Simulation summary

## orthorhombic Bi2TeO5(100) with a hexagonal Zr(0001) overlayer
r2SCAN+rVV10 results
remark: this method failed a lab check: work of separation
work of separation: 5.19 J/m²

## hexagonal Ru(0001) with a tetragonal CoPt(101) overlayer
r2SCAN+rVV10 results
work of separation: 5.00 J/m²
minimum distance across the interface d_min: 2.63 Å
contact potential across the interface: -0.0647 eV

## rhombohedral NaTmS2(0001) on a hexagonal ZnO(0001)A substrate
r2SCAN+rVV10 with HSE06 band edges results
remark: 4f levels left out
VBO (NaTmS2 relative to ZnO): 0.299 eV
CBO (NaTmS2 relative to ZnO): 0.945 eV

## F-43m BN(100) on P4/nmm BiOCl(001)
r2SCAN+rVV10 results
minimum distance across the interface d_min: 2.86 Å
potential step due to the interface dipole: 0.126 eV

## cubic BaF2(111) with a hexagonal Sr(0001) overlayer
r2SCAN+rVV10 results
minimum distance across the interface d_min: 2.47 Å
potential step due to the interface dipole: 1.55 eV

## Cu(111)/NbN(001)
r2SCAN+rVV10 results
work of separation: 2.08 J/m²
work of adhesion (capped at twice the metal surface energy): 2.08 J/m²
angle of contact: 83.0 deg
interfacial distance: 2.40 Å

## hcp Er(0001) contact to hexagonal WS2(0001)
r2SCAN+rVV10 with HSE06 band edges results
remark: this method failed a lab check: a barrier's change between two metals on one substrate; 4f levels left out
Schottky barrier Φ_n: 0.548 eV
Schottky barrier Φ_p: 0.956 eV

## Rh2Si on AlAs(001)
r2SCAN meta-GGA results
interfacial energy γ: 0.848 J/m²

## GaAs/In0.0625Al0.0625Ga0.875As heterojunction, (001) orientation, at the in-plane lattice constant of GaAs
HSE06 + SOC results
CBO (In0.0625Al0.0625Ga0.875As relative to GaAs): -0.0453 eV
VBO (GaAs relative to In0.0625Al0.0625Ga0.875As): 0.00483 eV
theoretical bandgap of GaAs: 1.30 eV
theoretical bandgap of In0.0625Al0.0625Ga0.875As: 1.26 eV

## chalcopyrite MgGeAs2(101) with a δ-NbN(100) overlayer
r2SCAN+rVV10 results
minimum distance across the interface d_min: 2.13 Å
potential step due to the interface dipole: -0.767 eV

## CoAl(110) on Ta-ended Ta2AlC(0001) (211 MAX structure)
r2SCAN+rVV10 results
work of separation: 5.04 J/m²
work of adhesion (capped at twice the metal surface energy): 5.04 J/m²
angle of contact: 27.9 deg
interfacial distance: 2.20 Å

## chalcopyrite ZnSnP2 (I-42d, No. 122)
an optimally tuned hybrid (PBE-based, with a spin-orbit correction) results
theoretical difference between the minimum direct gap and the fundamental gap with the optimally tuned hybrid functional: 0.00 eV

## X1-La2SiO5(100) with an antifluorite Mg2Si(111) overlayer
r2SCAN+rVV10 results
work of separation: 1.10 J/m²
minimum distance across the interface d_min: 1.98 Å
potential step due to the interface dipole: 1.58 eV

## rhombohedral ScAlCO(11-20) with a hexagonal Nd(0001) overlayer
r2SCAN+rVV10 results
minimum distance across the interface d_min: 2.43 Å
potential step due to the interface dipole: -0.00351 eV

## tetragonal Cu2CdSnS4(001) with a fcc Al(100) overlayer
r2SCAN+rVV10 results
minimum distance across the interface d_min: 2.50 Å
potential step due to the interface dipole: -0.139 eV

## Fm-3m Pt(100) on Cmcm NbB(111)
r2SCAN+rVV10 results
work of separation: 5.52 J/m²
minimum distance across the interface d_min: 2.07 Å
contact potential across the interface: 1.59 eV